Calculated properties

## IrRu in P-6m2
r2SCAN results
formation energy per atom: -0.03 eV atom⁻¹

## AgCu3In in Cm
PBEsol results
formation energy per atom: 0.04 eV atom⁻¹

## HfIrMgRh in F-43m
r2SCAN results
formation energy per atom: -0.91 eV atom⁻¹

## AuPt3 in Pmmm
PET-MAD-S 1.6 (machine-learned potential) results
formation energy per atom: 0.04 eV atom⁻¹

## CuHfSn in P6_3mc
HSE06 results
remark: doubtful: it includes the strain energy of another functional's geometry
formation energy per atom: -0.33 eV atom⁻¹

## Co2In3Ti3 in P-62m
LDA results
remark: doubtful: it includes the strain energy of another functional's geometry
formation energy per atom: -0.33 eV atom⁻¹

## AuCuHfIn in F-43m
TPSS results
remark: doubtful: it includes the strain energy of another functional's geometry
formation energy per atom: -0.28 eV atom⁻¹

## MoV3W in Cmcm
GAM results
formation energy per atom: -0.04 eV atom⁻¹

## LiRbS in P-6m2
SCAN+rVV10 results
formation energy per atom: -1.39 eV atom⁻¹

## B2NP in R3m
TPSS results
remark: doubtful: it includes the strain energy of another functional's geometry
formation energy per atom: -0.25 eV atom⁻¹

## ordered Al0.5In0.5Te0.5S2.5 in P1
TM results
formation energy per atom: -0.50 eV atom⁻¹

## In2MgSe4 in I422
BEEF-vdW results
formation energy per atom: -0.50 eV atom⁻¹

## TiV2SnS8 in P2/m
HSE06+D3(BJ) results
formation energy per atom: -1.04 eV atom⁻¹

## BiGe2SbTe5 in Cm
vdW-DF2 results
formation energy per atom: -0.10 eV atom⁻¹

## As3In6PSb2 in P3m1
r2SCAN results
formation energy per atom: -0.30 eV atom⁻¹

## ordered MoS0.75Se0.25Te in P3m1
r2SCAN+rVV10 results
formation energy per atom: -0.41 eV atom⁻¹